First-principles data

Q: What does optB88-vdW//rev-vdW-DF2 give for surface decomposition of CHCHCC* to CHCCC* + H* on the Al termination of Al3Ta(110) (remark: the same calculation in rev-vdW-DF2 missed its lab check; the surface itself rearranges)?
A: The activation barrier from the adsorbed reactant is 1.97 eV.

Q: What does unimolecular rate theory on ωB97M(2)//PBE0-D3(BJ) give for gaseous MoOF2 (10 Pa in 100 Pa of N2) (remark: the same calculation in ωB97M-V missed its lab check on main-group rates)?
A: The log10 of an upper bound on the total one-step unimolecular decomposition rate in s⁻¹ (100 °C) is -60.3, the log10 of an upper bound on the total one-step unimolecular decomposition rate in s⁻¹ (200 °C) is -44.8, the log10 of an upper bound on the total one-step unimolecular decomposition rate in s⁻¹ (300 °C) is -34.8 and the log10 of an upper bound on the total one-step unimolecular decomposition rate in s⁻¹ (400 °C) is -27.8.

Q: What does B3LYP-D4/C-PCM give for the transition state in the aqueous cleavage of the Si-C bond of SiF3-CH3 (a cluster model of a low-k organosilicate) by HF (no further explicit waters, etchant at 1 mol/L, direct path with no adduct; at this point: Si-F forms, Si-C breaks and H transfer)?
A: The Si-C distance (bond to the leaving group) is 1.943 Å, the magnitude of the imaginary frequency is 892 cm-1, the Si-F distance (forming bond) is 1.864 Å and the angle between the forming bond and the bond to the leaving group is 80 degrees.

Q: What does scalar-relativistic LDA give for a neutral Se atom interacting with a neutral Pd atom in vacuum (classical trajectories on the repulsive branch of the lowest potential curve found, at the stated c.m. energy) (remark: not checked against measurements)?
A: The momentum-transfer cross section (at 100 eV) is 4.39 Å², the momentum-transfer cross section (at 300 eV) is 2.90 Å², the momentum-transfer cross section (at 1000 eV) is 1.60 Å² and the momentum-transfer cross section (at 3000 eV) is 0.844 Å².

Q: What does scalar-relativistic Hartree-Fock give for a neutral Se atom interacting with a neutral Pb atom in vacuum (classical trajectories on the repulsive branch of the lowest potential curve found, at the stated c.m. energy) (remark: not checked against measurements)?
A: The momentum-transfer cross section (at 100 eV) is 5.23 Å², the momentum-transfer cross section (at 300 eV) is 3.37 Å², the momentum-transfer cross section (at 1000 eV) is 1.92 Å² and the momentum-transfer cross section (at 3000 eV) is 1.05 Å².

Task: estimate the LAK result for interstitial O in a heterostructure of amorphous HfO2 between TaN(001) electrodes (1.9 angstrom from the electrode's outer atomic plane at interface no. 2, 8.0×10¹³ per square centimetre) (remark: one site in one model).
Answer: number of Bader electrons that the electrode gains from the defect -1.14 and Bader charge of the O atom -1.35 e

Q: What does HSE06 (partly with r²SCAN force constants) + T-matrix and Boltzmann transport give for O on N's site in wurtzite AlN in P63mc (charge -1, O relaxed off the site, no free-carrier scattering, 1e20 defects/cm³) (remark: the same calculation in r2SCAN missed its lab check on dopants that give free carriers; the defect's scattering is probably a little low)?
A: The mean phonon-defect scattering rate (2 THz) is 98 ns⁻¹, the mean phonon-defect scattering rate (3 THz) is 43 ns⁻¹, the mean phonon-defect scattering rate (4 THz) is 30 ns⁻¹, the mean phonon-defect scattering rate (6 THz) is 120 ns⁻¹, the mean phonon-defect scattering rate (8 THz) is 110 ns⁻¹ and the mean phonon-defect scattering rate (12 THz) is 120 ns⁻¹.

Q: What does r²SCAN+rVV10//rev-vdW-DF2 give for the reaction SiBr2Cl* → SiBr2* + Cl* on Si-terminated TaSi2(10-12) (remark: not checked against measurements)?
A: The reaction energy (each species adsorbed separately) is -0.27 eV.

Task: estimate the r²SCAN + defect scattering theory result for antisite nickel on the silicon sublattice in NiSi in Pnma (remark: not checked against measurements).
Answer: residual resistivity in the dilute limit (averaged over directions) 10.5 μΩ cm per at.%, residual resistivity in the dilute limit (along a) 7.71 μΩ cm per at.%, residual resistivity in the dilute limit (along b) 10.7 μΩ cm per at.% and residual resistivity in the dilute limit (along c) 13.2 μΩ cm per at.%

Q: What does DD-PBE0 give for a single F-for-O substitution in an amorphous oxide with cation composition In:Ga:Zn = 2:1:2 (site: O, original coordination: 2 Zn (2.00, 2.10 Å) + 2 In (2.15, 2.18 Å), Fermi level: CBM, reference states: ½F2 and ½O2) (remark: a learned potential made the glass; not checked against measurements; one site in one model)?
A: The formation energy (charge +1) is -0.82 eV.

Task: estimate the HSE06 on r²SCAN+rVV10 geometries result for monoclinic (P21/c) Hf0.5Zr0.5O2 with Gd on 6.25% of the cation sites and F on 3.12% of the anion sites (stress-free, one quasi-random Hf15Zr15Gd2O62F2 cell) (remark: not checked against measurements).
Answer: energy relative to the polar Pca21 phase -57.1 meV per formula unit

Q: What does HSE06 ΔSCF on r²SCAN+rVV10 geometries give for a Cl atom (in Cl3Hf; bonded to Hf; Cl-Hf 2.37 Å) of the adsorbed product of the step HfCl4 → HfCl3* + Cl* on bare (111) surface of cubic bixbyite In2O3 (at a coverage of 0.56/nm²) (remark: its lab check passed, but had no case like this; the product may have lower forms)?
A: The core-level Cl 2p3/2 binding energy (from the vacuum level of the adsorbate-free surface, calibrated to one measured line) is 203.05 eV.

Q: What does binary-encounter-Bethe (BEB) theory on Hartree-Fock orbitals with an ωB97M-V threshold give for gaseous CH2OMe (name: methoxymethyl radical) (remark: not checked against measurements)?
A: The total electron-impact ionization cross section at 8 eV is 0.0381 Å², the total electron-impact ionization cross section at 10 eV is 0.242 Å², the total electron-impact ionization cross section at 12 eV is 0.428 Å², the total electron-impact ionization cross section at 15 eV is 0.830 Å², the total electron-impact ionization cross section at 20 eV is 2.03 Å² and the total electron-impact ionization cross section at 30 eV is 4.21 Å².

Q: What does rev-vdW-DF2 give for the reaction Al(CH3CH(CH2)CH3)(EtCp)* → Al(EtCp)* + CH3CH(CH2)CH3* on Al/Ir-terminated IrAl(110) (remark: this method missed its lab check; a much lower path may exist)?
A: The activation barrier from the adsorbed reactant is 1.67 eV.

Task: estimate the RPBE//r²SCAN+rVV10 result for the reaction N(surface) + 3/2 F2(g) → 3 F(surface) + 1/2 N2(g) on initially bare TiN(100), after replacing 8.4 N per nm² by 3 F each (0.71 nm² surface cell) (remark: not checked against measurements; a rebuilt layer, which a real surface needn't reach).
Answer: mean reaction energy (from zero up to this coverage) -9.81 eV

Q: What does LDA give for wurtzite-structure AlN containing 12.5 at.% gallium and 12.5 at.% lutetium relative to total cations (zero pressure, one Al36Ga6Lu6N48 SQS) (remark: not checked against measurements)?
A: The lattice constant a is 3.168 Å and the lattice constant c is 5.034 Å.

Task: estimate the LC-ωPBE-D3(BJ)/SMD//B3LYP-D4 result for cleavage of the Si–C bond in Si(OH)2F-CH3, a molecular model of low-k organosilicate glass, by the OH⁻ ion in water (microsolvated by 3 extra waters, 1 mol/L etchant, associative route) (remark: this method missed its lab check).
Answer: Gibbs energy barrier at 25 °C (largest rise from the reactants or any minimum reached first) 144.5 kJ/mol and log10 of the Eyring rate per bond in s⁻¹ (25 °C, 1 mol/L of etchant) -12.5

Task: estimate the LDA result for Mg-doped, O-deficient anatase TiO2 (1 Mg_Ti + 1 V_O in 8 f.u.) (lowest-energy arrangement identified, zero stress, space group Cm (No. 8)) (remark: not checked against measurements; the anatase cell is probably only metastable).
Answer: theoretical band gap 2.43 eV

Q: What does r²SCAN give for an O atom (bonded to 4 Zn; 3.04 Å from the defect) at an O vacancy holding two H (charge +2; as one H on metal and a hydroxyl; the missing O was bonded to 1 In and 3 Zn; nearest metals Zn at 1.9 Å, Zn at 2.2 Å, In at 2.3 Å, Zn at 2.8 Å and Zn at 3.1 Å) in amorphous indium zinc oxide with an atomic In:Zn ratio of 1:5 (remark: not checked against measurements; a learned potential made the glass; without the cell's charged background, about 0.2 eV higher per unit of positive charge; with the core hole its sign may differ)?
A: The initial-state O 1s binding-energy shift (relative to its element's mean in the defect-free film) is 0.06 eV and the initial-state O 1s binding-energy shift (relative to the same atom without the defect) is 0.32 eV.

Task: estimate the PBEsol on HSE06 geometries result for rhenium replacing silicon in alpha-quartz SiO2 in P3_221 (charge -1, spin 2, about C2 symmetry, nucleus: Si with 4 O at 1.58 to 1.63 Å, 3.18 Å from the atom with the most spin, mean of 2 alike) (remark: the ground state is unsure).
Answer: net spin on the atom (in its Voronoi cell) 0.015 electrons

Q: What does PBEsol ΔSCF on r²SCAN+rVV10 geometries give for a Cl atom (bonded to Mo; one of 2 alike) of intact adsorbed MoO2Cl2 on Si(100)-(2×1):F with F–Si–Si–F dimers (at a coverage of 0.85/nm²) (remark: its lab check passed, but had no case like this; a bond of the surface opens; less sure, as electrons probably drifted into a level that the hole pulls down)?
A: The core-level Cl 2p3/2 binding energy (from the vacuum level of the adsorbate-free surface, calibrated to one measured line) is 204.77 eV.

Task: estimate the r²SCAN + transition-state theory with r²SCAN vibrations result for IrSi in Pnma (exactly stoichiometric) (remark: this method missed its lab check on diffusion in compounds; the perfect crystal would probably distort at 0 K; the crystal distorts easily, so it may depend on the cell; may not be converged with the cell's size; a lower path may exist).
Answer: Arrhenius activation energy at 300 °C of the net-transport (not tracer) diffusivity of whole formula units (along b) 3.78 eV, log10 of the net-transport (not tracer) diffusivity of whole formula units in cm²/s at 100 °C (along b) -55.2, log10 of the net-transport (not tracer) diffusivity of whole formula units in cm²/s at 300 °C (along b) -37.3, log10 of the net-transport (not tracer) diffusivity of whole formula units in cm²/s at 400 °C (along b) -32.4, prefactor of the net-transport (not tracer) diffusivity of whole formula units (along b) 9e-05 cm²/s and activation volume of the net-transport (not tracer) diffusivity of whole formula units (along b) 0.35 atomic volumes

Task: estimate the CCSD(T)//ωB97X-D3(BJ) result for the gas-phase dissociative electron attachment e⁻ + EtNH2 → CH2NH2 + CH3⁻ (parent molecule: ethylamine) (remark: not checked against measurements).
Answer: thermochemical threshold energy at 0 K 3.43 eV

Task: estimate the RPBE//PBE0-D3(BJ) result for the gas-phase reaction AlH2Br → AlBr + H2 (remark: not checked against measurements).
Answer: reaction enthalpy at 298 K 48.2 kJ/mol

Q: What does r²SCAN+rVV10 give for the removal of one surface atom as H2O(g) on amorphous HfO2 with a starting OH coverage of 6.7 nm⁻² and an adsorbed HF loading of 1.7 nm⁻² (1.20 nm² surface cell) (remark: not checked against measurements; a rebuilt layer, which a real surface needn't reach; an upper bound; one patch of a glass that a learned potential made)?
A: The removal energy (at the easiest site found, with any ligands taken from the surface) is 1.61 eV.

Task: estimate the PBE0-D3(BJ) result for the gas-phase reaction Cr(C2Me2)(CO)5 → Cr(CO)5 + butyne (C2Me2: 2-butyne, butyne: 2-butyne).
Answer: Cr-C distance to the leaving ligand in the reactant 2.447 Å, total Wiberg-Mayer bond order to the leaving ligand 0.34, Bader charge on the leaving ligand in the reactant 0.06 e and electronic dissociation energy to unrelaxed fragments 138 kJ/mol

Q: What does scalar-relativistic ωB97M-V give for a neutral S atom interacting with a neutral Sr atom in vacuum (lowest electronic state found, head-on collision, vs. center-of-mass energy) (remark: not checked against measurements)?
A: The distance of closest approach (at 1000 eV) is 0.530 Å and the distance of closest approach (at 3000 eV) is 0.3538 Å.

Q: What does ωB97M-V/SMD//B3LYP-D4 with 12 explicit outer waters and a learned potential's vibrations give for the aqueous conversion of [Bi(NO3)(H2O)7]²⁺ (dodecahedral, singlet, ligand bound by 1 O) to [Bi(NO3)(H2O)6]²⁺ (dodecahedral, singlet, ligand bound by 2 O) (balanced by liquid water; ligand, in any protonation state: nitrate) (remark: not checked against measurements; unsure by about 10 kJ/mol; a species often fell apart among outer waters)?
A: The standard Gibbs energy change at 25 °C is 1.0 kJ/mol.

Task: estimate the r²SCAN+rVV10 result for a C atom (bonded to 3 H and Si; one of 6 alike) of gaseous bis(trimethylsilyl)selenium (Se(SiMe3)2) (free molecule).
Answer: bond length C-H 1.09 Å and bond length C-Si 1.87 Å

Task: estimate the r²SCAN result for the NiAl(110)/O-terminated α-quartz SiO2(0001) coincidence interface with S substituted on Ni sites (substituting for Ni on the interface plane, one solute atom per 1.74 nm², matched at 15:8 surface cells, rotated by 30°, SiO2 strained by 2.9% and 0.8%) (remark: not checked against measurements; an idealized interface, with no sites tried inside the SiO2; the partner has distorted; the solute relaxes over 1 Å off that site).
Answer: segregation energy from a substitutional site in bulk NiAl (negative if bound) -3.62 eV

Q: What does LDA give for cubic rocksalt (B1) GaN with magnesium and silicon substituting 16.7% and 16.7% of the cations, respectively (zero pressure, one Ga32Mg8Si8N48 SQS) (remark: not checked against measurements)?
A: The lattice constant a is 4.154 Å.

Task: estimate the r²SCAN+rVV10//rev-vdW-DF2 result for the reaction IrF2* + H* → IrF* + HF* on Ir(211) precovered with 3.7 N per nm² (surface cell area 1.09 nm²) (remark: this method puts whole depositions too far uphill; an adsorbed state may be short-lived).
Answer: reaction energy (each species adsorbed separately) -0.10 eV